First-principles data

| Crystal | Symmetry | Theory | Pressure coefficient of the band gap dE_g/dP [meV/GPa] | Calculated ∂Eg/∂(ln V) [eV] | Calculated hydrostatic deformation potential of the lowest direct gap (dE/d ln V) [eV] | Bulk modulus under hydrostatic loading [GPa] |
|---|---|---|---|---|---|---|
| Cu2ZnIn2S5 | Cm | r2SCAN | 46.1 | -3.41 | -3.39 | 74.0 |